Simulation summary

Task: estimate the HSE06, without spin-orbit coupling result for KBO2 (R-3c) (wavelength: 200, thickness: 1200, diameter: 40, bias: 3, gap: HSE06, bands: semilocal).
Answer: calculated band gap energy Eg of the photodiode material 5.98 eV

Task: estimate the HSE06, with r2SCAN's spin-orbit correction result for TlAl3As4 (I-42m) (wavelength: 630, thickness: 600, diameter: 10, bias: 0.5, gap: HSE06, bands: semilocal).
Answer: calculated band gap energy Eg of the photodiode material 1.54 eV

Q: What does HSE06, with r2SCAN's spin-orbit correction give for Cd4SeS3 (P-43m, cubic) (wavelength: 405, thickness: 500, diameter: 20, bias: 1.2, gap: HSE06, bands: semilocal)?
A: The calculated band gap energy Eg of the photodiode material is 1.90 eV.

Task: estimate the HSE06, with r2SCAN's spin-orbit correction result for SbSe2 (C2/m, monoclinic).
Answer: calculated band gap energy Eg of the photodiode material 1.11 eV

Task: estimate the HSE06, with r2SCAN's spin-orbit correction result for TaHfN3 (R-3, rhombohedral) (wavelength: 355, thickness: 2000, diameter: 80, bias: 5, gap: HSE06, bands: semilocal, permittivity: 11.3) (remark: with an input set by hand).
Answer: calculated band gap energy Eg of the photodiode material 2.82 eV

Q: What does HSE06, without spin-orbit coupling give for AlHCl2 (Immm, orthorhombic) (wavelength: 193, thickness: 2000, diameter: 80, bias: 5, gap: HSE06, bands: semilocal)?
A: The calculated band gap energy Eg of the photodiode material is 5.47 eV.

Q: What does HSE06, with r2SCAN's spin-orbit correction give for strontium aluminate (C2, monoclinic)?
A: The calculated band gap energy Eg of the photodiode material is 5.90 eV.

Q: What does HSE06, with r2SCAN's spin-orbit correction give for KZnGaAs2 (Pnma) (wavelength: 850, thickness: 1500, diameter: 30, bias: 3, gap: HSE06, bands: hse06)?
A: The calculated band gap energy Eg of the photodiode material is 0.78 eV.

Q: What does HSE06, without spin-orbit coupling give for KSiB3 (R-3m, rhombohedral) (wavelength: 378, thickness: 2000, diameter: 50, bias: 3, gap: HSE06, bands: semilocal)?
A: The calculated band gap energy Eg of the photodiode material is 3.21 eV.

Task: estimate the HSE06, with r2SCAN's spin-orbit correction result for GaLaGeO5 (P-1, triclinic).
Answer: calculated band gap energy Eg of the photodiode material 5.05 eV

Q: What does HSE06, with a shift set by hand give for AlN (Pbam) (wavelength: 193, thickness: 2000, diameter: 80, bias: 5, gap: HSE06, bands: semilocal, shift: 0.49) (remark: with an input set by hand)?
A: The calculated band gap energy Eg of the photodiode material is 5.95 eV.

Task: estimate the HSE06, with r2SCAN's spin-orbit correction result for MoTi15N17Br15 (P4mm, tetragonal) (wavelength: 850, thickness: 1500, diameter: 30, bias: 3, gap: HSE06, bands: hse06).
Answer: calculated band gap energy Eg of the photodiode material 1.33 eV

Q: What does HSE06, with r2SCAN's spin-orbit correction give for Tl4Ge8S3 (P-3m1, trigonal) (wavelength: 850, thickness: 1500, diameter: 20, bias: 2, gap: HSE06, bands: hse06)?
A: The calculated band gap energy Eg of the photodiode material is 0.58 eV.

Q: What does HSE06, with r2SCAN's spin-orbit correction give for Zn4Ge3Se10 (I-42d, tetragonal)?
A: The calculated band gap energy Eg of the photodiode material is 2.29 eV.

Task: estimate the HSE06, with r2SCAN's spin-orbit correction result for Ba2InHO3 (P4/nmm) (wavelength: 266, thickness: 1200, diameter: 40, bias: 3, gap: HSE06, bands: semilocal).
Answer: calculated band gap energy Eg of the photodiode material 3.67 eV

Task: estimate the HSE06, without spin-orbit coupling result for V2O5 (C2/m) (wavelength: 248, thickness: 2000, diameter: 80, bias: 5, gap: HSE06, bands: semilocal).
Answer: calculated band gap energy Eg of the photodiode material 3.54 eV

Q: What does HSE06, with r2SCAN's spin-orbit correction give for zirconium germanate (I4_1/amd, tetragonal) (wavelength: 193, thickness: 1200, diameter: 40, bias: 3, gap: HSE06, bands: semilocal)?
A: The calculated band gap energy Eg of the photodiode material is 6.31 eV.

Task: estimate the HSE06, with r2SCAN's spin-orbit correction result for CaAs2O6 (P-31m, trigonal) (wavelength: 200, thickness: 2000, diameter: 80, bias: 5, gap: HSE06, bands: semilocal).
Answer: calculated band gap energy Eg of the photodiode material 5.71 eV

Task: estimate the HSE06, with r2SCAN's spin-orbit correction result for SnCdSe3 (C222_1, orthorhombic) (wavelength: 470, thickness: 400, diameter: 20, bias: 0.8, gap: HSE06, bands: semilocal).
Answer: calculated band gap energy Eg of the photodiode material 1.79 eV

Q: What does HSE06, without spin-orbit coupling give for TiSi39C40 (Cm) (wavelength: 355, thickness: 2000, diameter: 80, bias: 5, gap: HSE06, bands: semilocal)?
A: The calculated band gap energy Eg of the photodiode material is 2.91 eV.

Task: estimate the HSE06, with r2SCAN's spin-orbit correction result for AgZn2InS4 (Pmn21) (wavelength: 405, thickness: 500, diameter: 20, bias: 1.2, gap: HSE06, bands: semilocal).
Answer: calculated band gap energy Eg of the photodiode material 2.26 eV

Q: What does HSE06, with r2SCAN's spin-orbit correction and a shift set by hand give for Sn2MgO5 (Cmc2_1, orthorhombic) (wavelength: 266, thickness: 1000, diameter: 30, bias: 2, gap: HSE06, bands: semilocal, shift: 0.6) (remark: with an input set by hand)?
A: The calculated band gap energy Eg of the photodiode material is 4.29 eV.

Task: estimate the HSE06, with r2SCAN's spin-orbit correction result for ThNa2Br6 (Pnnm, orthorhombic).
Answer: calculated band gap energy Eg of the photodiode material 5.25 eV

Task: estimate the HSE06, with r2SCAN's spin-orbit correction result for hafnium oxysulfide (P4/nmm, tetragonal) (wavelength: 355, thickness: 2000, diameter: 80, bias: 5, gap: HSE06, bands: semilocal).
Answer: calculated band gap energy Eg of the photodiode material 1.86 eV

Q: What does HSE06, with r2SCAN's spin-orbit correction give for Zn2GeO4 (R-3) (wavelength: 266, thickness: 1200, diameter: 40, bias: 3, gap: HSE06, bands: semilocal)?
A: The calculated band gap energy Eg of the photodiode material is 4.07 eV.

Task: estimate the HSE06, with r2SCAN's spin-orbit correction result for Li2Ag4PbBr8 (P-3m1) (wavelength: 266, thickness: 1200, diameter: 40, bias: 3, gap: HSE06, bands: semilocal).
Answer: calculated band gap energy Eg of the photodiode material 2.98 eV

Q: What does HSE06, with r2SCAN's spin-orbit correction give for NbTi7N8SBr7 (P4mm, tetragonal) (wavelength: 850, thickness: 1500, diameter: 30, bias: 3, gap: HSE06, bands: hse06)?
A: The calculated band gap energy Eg of the photodiode material is 0.97 eV.

Task: estimate the HSE06, with r2SCAN's spin-orbit correction result for MgInAlSnSb4 (I-4) (wavelength: 850, thickness: 1000, diameter: 20, bias: 1, gap: HSE06, bands: hse06).
Answer: calculated band gap energy Eg of the photodiode material 0.87 eV

Q: What does HSE06, with r2SCAN's spin-orbit correction give for GeAs2S (Pmn2_1, orthorhombic) (wavelength: 670, thickness: 2500, diameter: 30, bias: 5, gap: HSE06, bands: semilocal)?
A: The calculated band gap energy Eg of the photodiode material is 0.94 eV.